First-principles data

[GGA-PBE] La2ScFeO6 in P-6m2, no. 187, on the lattice of La2ScAlO6: magnetic moment = 0.43 μB per atom
[revTPSS] Fe2CoPd in P4/mmm, no. 123, on the lattice of Fe2CoNi: magnetic moment = 1.90 μB per atom